Calculated properties

Q: What does ωB97X-D3(BJ) give for gaseous Ti(SMe)4 (name: tetrakis(methanethiolato)titanium)?
A: The Hirshfeld charge on Ti is 0.27 e, the least positive Hirshfeld charge on one methanethiolato ligand is -0.09 e and the most positive Hirshfeld charge on one methanethiolato ligand is -0.05 e.

Q: What does r²SCAN on r²SCAN+rVV10 geometries give for an unsupported (210) nanosheet comprising 8 cationic layers of antipolar Pbca-Hf₀.₅Zr₀.₅O₂ (indexed on a 10.0 × 5.2 × 5.1 Å cell, Hf and Zr in alternate planes, bare) (remark: not checked against measurements)?
A: The E_surf (mean of both faces) is 1.72 J/m², the E − E(bulk monoclinic P21/c) is 533.1 meV per cation, the ΔE_bulk of the parent phase relative to the m-phase (P21/c) is 41.3 meV per cation and the magnitude of the vacuum potential step across the slab is 0.11 eV.

Q: What does RPBE on r²SCAN+rVV10 geometries give for an orthorhombic (Pca2_1) Hf₀.₅Zr₀.₅O₂(001) ferroelectric capacitor with Mo(110) electrodes at zero bias (8 cation planes thick, ordered alloy, bcc Mo strained to fit the film, abrupt single-domain model, polarization counted from cubic fluorite, with 1 O removed for each outermost cation at its top interface, polarized away from the top interface) (remark: not checked against measurements)?
A: The E_z in the film (+z along the out-of-plane polarization) is 0.9 MV/cm.

Task: estimate the r²SCAN result for Ti segregated at the Σ9 (221)[11̄0] symmetric tilt grain boundary in bcc Mo (substituting for Mo 2.7 Å from the boundary plane, one solute atom per 0.89 nm²) (remark: this method missed its lab check).
Answer: segregation energy ΔE_seg from a bulk Mo substitutional site (negative if bound) 0.08 eV

Q: What does HSE06 ΔSCF on r²SCAN+rVV10 geometries give for a surface O atom (bonded to 5 Al; 2.1 Å below the adsorbate-free surface's top heavy atom) beside the adsorbed product of the step Hf(NEtMe)4 → Hf(NEtMe)3* + NEtMe* on clean α-Al₂O₃(0001) surface (coverage 0.73 per nm²) (remark: its lab check passed, but had no case like this; the product may have lower forms)?
A: The O 1s binding energy (referenced to the vacuum level of the adsorbate-free surface, calibrated to one measured line) is 535.73 eV and the O 1s chemical shift referenced to the substrate's own O 1s line is 0.49 eV.

Q: What does ωB97M-V/SMD//B3LYP-D4 give for the Si–N bond-breaking reaction between HCl and Si(NH₂)₂(OH)-NHSiH₃ (silicon nitride in the cluster approximation) under aqueous conditions (3 further explicit waters, etchant at 1 mol/L, its parts already together, associative path) (remark: this method missed its lab check)?
A: The relative electronic energy of intermediate 3 (adduct, separated reactants as zero) is -75.4 kJ mol⁻¹, the electronic energy of the fourth transition state relative to the separated reactants (Si-N breaks and Si-Cl breaks) is -57.0 kJ/mol and the E_el(product complex) − E_el(separated reactants) is -110.6 kJ mol⁻¹.

Q: What does r²SCAN on r²SCAN+rVV10 geometries give for the reaction Nb-O + H2O → Nb-OH + H-O of one molecule with one Nb-O bond in amorphous Nb2O5 (at one 2 Å bond picked as typical, with the attacked Nb bonded to 6 O, and the leaving O to 2 Nb at an angle of 163° to the bond) (remark: barely checked against measurements; a learned potential made the glass; other bonds change too; probably about 0.2 eV too low, to judge by coupled cluster on molecules; the search is unsure in glasses with a metal; the attacked bond doesn't fully break)?
A: The saddle-point energy (isolated molecule + pristine glass taken as zero) is 0.72 eV.

Task: estimate the ωB97M-V//ωB97X-D3(BJ) result for the gas-phase dissociation NiCl2(SMe2)⁺ → NiCl2⁺ + Me2S (remark: not checked against measurements; a ground state's spin is unsure; spin-contaminated).
Answer: dissociation energy D_0 3.17 eV